Computed values

When ordered CrSn1.5Si0.5 (No. 5) is calculated with PET-OMat-S (machine-learned potential) (remark: not the ground state; doubtful: it relaxed to a cell whose proportions differ from the given one's by over 8%), the volume is 20.2 Å^3/atom.
We ran vdW-DF3-opt1 on a neutral W-on-Mo antisite (next to 4 S and 2 Te) in W2Mo2S5Te3 (Pm) (24-atom cell, from the pure elements) (remark: doubtful: it includes the strain energy of another functional's geometry) and found that its formation enthalpy is 0.36 eV.
We ran HSE06 on the MgYPt2(110) surface (No. 123) (4.9 Å slab) and found that its computed E_gap is 0.00 eV.
When a substitutional Ni impurity at the Fe site (Ni_Fe) in UFe2B6 (No. 71) (Ni doping level: 25%) is calculated with rVV10, the DOS near EF (about ±0.4 eV) is 0.701 states/eV per atom, the spin polarisation of the electronic states near the Fermi level is 21.91 %, the total spin moment per cell is 2.606 μ_B and the max. atomic spin moment ms is 1.137 μ_B.